[hybrid DFT (HSE06)] Pt2NiGe4 (space group R-3m), (11-20) surface, 3.9 Å film (remark: doubtful: it includes the strain energy of another functional's geometry): surface energy per unit area = 1.04 J/m^2
[DFT (PBEsol)] SrHfP2O8 (space group C2/m), neutral O vacancy (site 1 of 3), 36-atom cell: calculated largest energy gap near the Fermi level = 3.654 eV, calculated occupied-unoccupied gap = 3.654 eV